DFT results

formula  symmetry  functional  result  observed
cubic CsRbKIrBr6  F-43m  PET-OMAD-S (machine-learned potential)  Hill shear modulus 5.51 GPa; Young's modulus (Voigt–Reuss–Hill average) 15.05 GPa; frequency of the highest optical mode at Γ in the computed cell 233.8 cm⁻¹; Voigt-Reuss-Hill Poisson ratio ν_VRH 0.365  -
monoclinic PbB2Se2S2  C2  DFT (PBEsol)  Hill shear modulus 25.79 GPa; Young's modulus (Voigt–Reuss–Hill average) 65.69 GPa; frequency of the highest optical mode at Γ in the computed cell 749.6 cm⁻¹; ΔE_mix vs. I422 PbB2Se4 and I422 PbB2S4 4.812 meV per atom; Voigt-Reuss-Hill Poisson ratio ν_VRH 0.273; speed of sound (longitudinal, polycrystalline) 3.942 km s⁻¹  -
AlB2P2Sb  P3m1  DFT (PBEsol)  Hill shear modulus 73.75 GPa; Young's modulus (Voigt–Reuss–Hill average) 180.0 GPa; second-order elastic constant C11 206.5 GPa; second-order elastic constant C12 52.90 GPa; second-order elastic constant C13 47.82 GPa  -
monoclinic CuAl5  C2/m  MACE-MPA-0 (machine-learned potential)  Hill shear modulus 21.74 GPa; Young's modulus (Voigt–Reuss–Hill average) 60.00 GPa; Voigt-Reuss-Hill Poisson ratio ν_VRH 0.380; speed of sound (longitudinal, polycrystalline) 5.644 km s⁻¹; shear sound speed (polycrystalline) 2.481 km s⁻¹; Debye temperature from elastic constants 334.1 K  -
rhombohedral WCu5  R32  MACE-MPA-0 (machine-learned potential)  Hill shear modulus 53.58 GPa; Young's modulus (Voigt–Reuss–Hill average) 146.5 GPa; second-order elastic constant C11 281.6 GPa; second-order elastic constant C12 174.7 GPa; second-order elastic constant C13 120.4 GPa; second-order elastic constant C33 269.7 GPa  -
LaY3Co4  Imm2  MACE-MPA-0 (machine-learned potential)  Hill shear modulus 31.38 GPa; Young's modulus (Voigt–Reuss–Hill average) 83.35 GPa; frequency of the highest optical mode at Γ in the computed cell 301.4 cm⁻¹; ΔE_mix vs. P63/mmc LaCo and P63/mmc YCo 6.553 meV per atom; Voigt-Reuss-Hill Poisson ratio ν_VRH 0.328; speed of sound (longitudinal, polycrystalline) 4.383 km s⁻¹  -
tetragonal Sb2CrO2S3  I4/mmm  SevenNet-0 (machine-learned potential)  Hill shear modulus 32.66 GPa; Young's modulus (Voigt–Reuss–Hill average) 84.67 GPa; second-order elastic constant C11 125.6 GPa; second-order elastic constant C12 54.82 GPa; second-order elastic constant C13 29.50 GPa; second-order elastic constant C33 144.3 GPa  -
rhombohedral Zn2SeTe  R-3m  PET-OMAD-S (machine-learned potential)  Hill shear modulus 25.99 GPa; Young's modulus (Voigt–Reuss–Hill average) 69.17 GPa; second-order elastic constant C11 94.85 GPa; second-order elastic constant C12 58.28 GPa; second-order elastic constant C13 48.95 GPa; second-order elastic constant C33 110.0 GPa  -
LiAlSnPbO6  R3  DFT (PBEsol)  Hill shear modulus 72.85 GPa; Young's modulus (Voigt–Reuss–Hill average) 180.3 GPa; second-order elastic constant C11 254.1 GPa; second-order elastic constant C12 94.25 GPa; second-order elastic constant C13 51.36 GPa; second-order elastic constant C33 164.1 GPa  -
V2CuGa  P4/mmm  PET-OMat-S (machine-learned potential)  Hill shear modulus 60.61 GPa; Young's modulus (Voigt–Reuss–Hill average) 158.7 GPa; second-order elastic constant C11 165.6 GPa; second-order elastic constant C12 133.5 GPa; second-order elastic constant C13 112.4 GPa; second-order elastic constant C33 202.7 GPa  -
cubic Mg3HgO4  P-43m  SevenNet-0 (machine-learned potential)  Hill shear modulus 34.41 GPa; Young's modulus (Voigt–Reuss–Hill average) 93.19 GPa; second-order elastic constant C11 132.6 GPa; second-order elastic constant C12 93.49 GPa; second-order elastic constant C44 50.22 GPa; Voigt-Reuss-Hill Poisson ratio ν_VRH 0.354  -
Cd2GeSiAs4  I-4  PET-MAD-S 1.6 (machine-learned potential)  Hill shear modulus 31.36 GPa; Young's modulus (Voigt–Reuss–Hill average) 80.55 GPa; second-order elastic constant C11 94.65 GPa; second-order elastic constant C12 48.71 GPa; second-order elastic constant C13 48.78 GPa; second-order elastic constant C33 80.21 GPa  -
rhombohedral VZrCN  R-3m  SevenNet-l3i5 (machine-learned potential)  Hill shear modulus 132.0 GPa; Young's modulus (Voigt–Reuss–Hill average) 337.1 GPa; second-order elastic constant C11 444.2 GPa; second-order elastic constant C12 169.5 GPa; second-order elastic constant C13 176.3 GPa; second-order elastic constant C33 344.9 GPa  -
triclinic MgZnCd3Te5  P1  PET-OMat-S (machine-learned potential)  Hill shear modulus 14.52 GPa; Young's modulus (Voigt–Reuss–Hill average) 38.42 GPa; frequency of the highest optical mode at Γ in the computed cell 237.7 cm⁻¹; ΔE_mix vs. I-4 MgZn4Te5 and I-4 MgCd4Te5 1.465 meV per atom; Voigt-Reuss-Hill Poisson ratio ν_VRH 0.323; speed of sound (longitudinal, polycrystalline) 3.290 km s⁻¹  -
CaZrSn2O7  C2  MACE-MPA-0 (machine-learned potential)  Hill shear modulus 32.01 GPa; Young's modulus (Voigt–Reuss–Hill average) 86.27 GPa; Voigt-Reuss-Hill Poisson ratio ν_VRH 0.348; speed of sound (longitudinal, polycrystalline) 5.460 km s⁻¹; shear sound speed (polycrystalline) 2.639 km s⁻¹; Debye temperature from elastic constants 352.0 K  -
tetragonal Sr2AlO3H  I4mm  SevenNet-0 (machine-learned potential)  Hill shear modulus 49.79 GPa; Young's modulus (Voigt–Reuss–Hill average) 125.4 GPa; second-order elastic constant C11 157.3 GPa; second-order elastic constant C12 77.36 GPa; second-order elastic constant C13 54.07 GPa; second-order elastic constant C33 113.0 GPa  -
orthorhombic HfWB2  Amm2  PET-OMAD-S (machine-learned potential)  Hill shear modulus 181.3 GPa; Young's modulus (Voigt–Reuss–Hill average) 437.7 GPa; Voigt-Reuss-Hill Poisson ratio ν_VRH 0.207; speed of sound (longitudinal, polycrystalline) 5.890 km s⁻¹; shear sound speed (polycrystalline) 3.580 km s⁻¹; Debye temperature from elastic constants 525.3 K  -
BaAuP  I41md  DFT (PBEsol)  Hill shear modulus 35.79 GPa; Young's modulus (Voigt–Reuss–Hill average) 91.50 GPa; second-order elastic constant C11 116.8 GPa; second-order elastic constant C12 37.36 GPa; second-order elastic constant C13 44.06 GPa; second-order elastic constant C33 137.8 GPa  -
monoclinic InAl2Ga4P4Sb3  Cm  DFT (PBEsol)  Hill shear modulus 37.00 GPa; Young's modulus (Voigt–Reuss–Hill average) 93.37 GPa; frequency of the highest optical mode at Γ in the computed cell 418.4 cm⁻¹; ΔE_mix vs. Cm InGa6P4Sb3 and Cm InAl6P4Sb3 -8.233 meV per atom; Voigt-Reuss-Hill Poisson ratio ν_VRH 0.262; empirically predicted hardness H_V 5.587 GPa  -
orthorhombic MgRuGa  Pmmm  MACE-MPA-0 (machine-learned potential)  Hill shear modulus 46.30 GPa; Young's modulus (Voigt–Reuss–Hill average) 120.0 GPa; Voigt-Reuss-Hill Poisson ratio ν_VRH 0.296; speed of sound (longitudinal, polycrystalline) 5.260 km s⁻¹; shear sound speed (polycrystalline) 2.830 km s⁻¹; Debye temperature from elastic constants 354.5 K  -
tetragonal La2ScZn  P4mm  PET-OMat-S (machine-learned potential)  Hill shear modulus 20.54 GPa; Young's modulus (Voigt–Reuss–Hill average) 50.11 GPa; second-order elastic constant C11 60.29 GPa; second-order elastic constant C12 17.79 GPa; second-order elastic constant C13 22.65 GPa; second-order elastic constant C33 32.11 GPa  -
rhombohedral CdHgZn2S4  R3m  PET-MAD-S 1.6+D3(BJ) (machine-learned potential)  Hill shear modulus 20.05 GPa; Young's modulus (Voigt–Reuss–Hill average) 54.67 GPa; second-order elastic constant C11 94.70 GPa; second-order elastic constant C12 50.32 GPa; second-order elastic constant C13 46.88 GPa; second-order elastic constant C33 124.8 GPa  -
tetragonal BaPbCl4  P4/mmm  SevenNet-0 (machine-learned potential)  Hill shear modulus 8.75 GPa; Young's modulus (Voigt–Reuss–Hill average) 23.97 GPa; second-order elastic constant C11 42.04 GPa; second-order elastic constant C12 28.19 GPa; second-order elastic constant C13 20.53 GPa; second-order elastic constant C33 53.23 GPa  -
chalcopyrite copper gallium ditelluride  -  r2SCAN meta-GGA  Hill shear modulus 28.01 GPa; Young's modulus (Voigt–Reuss–Hill average) 71.85 GPa; second-order elastic constant C11 78.95 GPa; second-order elastic constant C12 42.63 GPa; second-order elastic constant C13 43.31 GPa; second-order elastic constant C33 79.54 GPa  Young's modulus = 60.4 GPa (chalcopyrite, ultrasound)
orthorhombic Ru2RhAg  Pmmm  PET-OMAD-S (machine-learned potential)  Hill shear modulus 103.1 GPa; Young's modulus (Voigt–Reuss–Hill average) 264.6 GPa; Voigt-Reuss-Hill Poisson ratio ν_VRH 0.283; speed of sound (longitudinal, polycrystalline) 5.315 km s⁻¹; shear sound speed (polycrystalline) 2.925 km s⁻¹; Debye temperature from elastic constants 400.6 K  -
rhombohedral Ga3AlAs3Sb  R3m  PET-MAD-S 1.6 (machine-learned potential)  Hill shear modulus 36.65 GPa; Young's modulus (Voigt–Reuss–Hill average) 91.48 GPa; second-order elastic constant C11 114.6 GPa; second-order elastic constant C12 36.41 GPa; second-order elastic constant C13 28.73 GPa; second-order elastic constant C33 127.1 GPa  -
orthorhombic InAlB2As4  Pmm2  DFT (PBEsol)  Hill shear modulus 52.51 GPa; Young's modulus (Voigt–Reuss–Hill average) 131.6 GPa; Voigt-Reuss-Hill Poisson ratio ν_VRH 0.253; empirically predicted hardness H_V 7.929 GPa; speed of sound (longitudinal, polycrystalline) 5.595 km s⁻¹; shear sound speed (polycrystalline) 3.217 km s⁻¹  -
monoclinic CdZn5STe5  Cm  Stillinger-Weber (force field)  Hill shear modulus 24.08 GPa; Young's modulus (Voigt–Reuss–Hill average) 63.88 GPa; frequency of the highest optical mode at Γ in the computed cell 404.6 cm⁻¹; Voigt-Reuss-Hill Poisson ratio ν_VRH 0.326; speed of sound (longitudinal, polycrystalline) 4.103 km s⁻¹; shear sound speed (polycrystalline) 2.083 km s⁻¹  -
tetragonal CoCuAl  I4mm  PET-OMat-S (machine-learned potential)  Hill shear modulus 67.74 GPa; Young's modulus (Voigt–Reuss–Hill average) 177.0 GPa; second-order elastic constant C11 201.7 GPa; second-order elastic constant C12 128.4 GPa; second-order elastic constant C13 133.1 GPa; second-order elastic constant C33 179.6 GPa  -
Pd7Sb  Fm-3m  MACE-MPA-0 (machine-learned potential)  Hill shear modulus 42.19 GPa; Young's modulus (Voigt–Reuss–Hill average) 115.8 GPa; second-order elastic constant C11 180.8 GPa; second-order elastic constant C12 136.5 GPa; second-order elastic constant C44 64.84 GPa; Voigt-Reuss-Hill Poisson ratio ν_VRH 0.372  -
cubic HfZr3C  Pm-3m  MACE-MPA-0 (machine-learned potential)  Hill shear modulus 51.75 GPa; Young's modulus (Voigt–Reuss–Hill average) 135.4 GPa; second-order elastic constant C11 167.0 GPa; second-order elastic constant C12 92.78 GPa; second-order elastic constant C44 64.69 GPa; Voigt-Reuss-Hill Poisson ratio ν_VRH 0.308  -
orthorhombic Ta4Nb2V  Cmmm  HSE06 hybrid DFT  Hill shear modulus 62.57 GPa; Young's modulus (Voigt–Reuss–Hill average) 170.0 GPa; frequency of the highest optical mode at Γ in the computed cell 329.9 cm⁻¹; ΔE_mix vs. P6/mmm Ta4V3 and P6/mmm Ta4Nb3 1.858 meV per atom; Voigt-Reuss-Hill Poisson ratio ν_VRH 0.359; speed of sound (longitudinal, polycrystalline) 4.686 km s⁻¹  -